Simulation summary

formula  system  theory  remark  oxygen-17 quadrupolar coupling C_Q [MHz]
a-InZnO (In:Zn = 2:1)  O atom (bonded to 4 In; 2.68 Å from the defect) at an O vacancy holding two H (charge +2; as one H on metal and a hydroxyl; the missing O was bonded to 4 In; nearest metals In at 2.1 Å, In at 2.2 Å, In at 2.7 Å, In at 3.1 Å and In at 3.5 Å)  LAK on r2SCAN geometries  such values missed their lab check; a learned potential made the glass  -2.93